LDA run on GeI4 (P-43m) (remark: without LO-TO splitting) finished: ω_max(Γ) = 236 cm^-1
SCAN run on V3PdCu3In (P4mm) finished: near-Fermi-level density of states (DOS, window half-width ≈ 0.2 eV) = 0.731 states/eV per atom
PBE+D3 run on Sn3S4Se2, two-dimensional (2D) nanosheet finished: calculated minimum direct band gap = 1.056 eV
MACE-MPA-0 (machine-learned potential) run on Cr2NbN3 (Immm) finished: V/N = 9.5 A^3/atom
PET-MAD-S 1.6 (machine-learned potential) run on ScVC2 (R-3m), (0001) biaxial strain, ε = -0.75% finished: V/N = 10.4 A^3/atom
r²SCAN+D3(BJ) run on W2SSe2Te (P3m1), P3m1 order with 13% unlike pairs finished: unit-cell parameter a = 3.321 Å, c-axis length = 13.15 Å, density = 9.055 g cm⁻³, avg. NN distance rNN = 2.526 Å
PBEsol+D3(BJ) run on PF5 (phosphorus pentafluoride) (P63/mmc), +2.25% [1-100]/[0001] shear strain (remark: doubtful) finished: orientationally averaged effective hole mass (harmonic average) = 7.345 mₑ
PET-OMat-S (machine-learned potential) run on GeSi5 (I-4m2) finished: E_f = 0.01 eV atom⁻¹